Crystal	Space group	System	Theory	Remark	Result
tetragonal CoIrSi	P4/nmm	-	rVV10	-	density of states within about 0.4 eV of the Fermi level 1.112 states/eV per atom
tetragonal PdRuSc2	P4/mmm	Nb-for-Sc substitution, 1 in 16	GAM	-	density of states within about 0.4 eV of the Fermi level 0.489 states/eV per atom
monoclinic BaCu3H2O10V2	C2/m	neutral missing Cu atom (2-fold site), 36-atom cell	PBEsol	not the ground state	density of states within about 0.4 eV of the Fermi level 0.276 states/eV per atom; spin polarisation near the Fermi level 14.48 %; net spin moment of the cell 0.907 μB; largest spin moment on one atom 0.597 μB
hexagonal NW	P-6m2	Mg-for-W substitution, 1 in 18	MS1	-	density of states within about 0.4 eV of the Fermi level 0.451 states/eV per atom
monoclinic Nb5V	C2/m	Hf-for-Nb substitution (site 3 of 3), 1 in 20	PBEsol	-	density of states within about 0.4 eV of the Fermi level 1.433 states/eV per atom
Ba6Mg6In4GaGe	P-62m	-	mBEEF	-	density of states within about 0.4 eV of the Fermi level 0.742 states/eV per atom; energy of mixing from Ba3Mg3In2Ga and Ba3Mg3In2Ge in the P-62m structure 2.989 meV/atom
AlC2Zr3 MAX phase	-	-	r2SCAN+D3(BJ)+SOC	-	density of states within about 0.4 eV of the Fermi level 0.270 states/eV per atom
Hf12Co3Pt	Fm-3	-	BEEF-vdW	-	density of states within about 0.4 eV of the Fermi level 1.299 states/eV per atom
tetragonal AlBiLa6	P4/mmm	-	MS-B86bl	-	density of states within about 0.4 eV of the Fermi level 1.187 states/eV per atom
monoclinic HfScTe4	P2/m	Nb-for-Hf substitution, 1 in 4	r2SCAN+SOC	-	density of states within about 0.4 eV of the Fermi level 0.320 states/eV per atom
hexagonal ordered Hf2Se0.5S0.5	P-6m2	Ti-for-Hf substitution (3-fold site), 1 in 16	r²SCAN	-	density of states within about 0.4 eV of the Fermi level 0.470 states/eV per atom
tetragonal Ir3Rh	P4/mmm	neutral missing Ir atom (next to 12 Ir), 32-atom cell	r2SCAN+SOC	-	density of states within about 0.4 eV of the Fermi level 1.035 states/eV per atom
orthorhombic CoCr7Mo2Sc2	Cmm2	close pair	AM05	-	density of states within about 0.4 eV of the Fermi level 1.055 states/eV per atom
cubic MoNi4Pt	F-43m	neutral missing Pt atom, 24-atom cell	r2SCAN+rVV10	-	density of states within about 0.4 eV of the Fermi level 0.973 states/eV per atom
triclinic Al8IrRh2	P1	neutral missing Al atom (site 4 of 8), 33-atom cell	r²SCAN	-	density of states within about 0.4 eV of the Fermi level 0.324 states/eV per atom
rhombohedral Al2C3Hf2Ti3	R-3m	Ta-for-Ti substitution (3-fold site), 1 in 12	SG4	-	density of states within about 0.4 eV of the Fermi level 0.327 states/eV per atom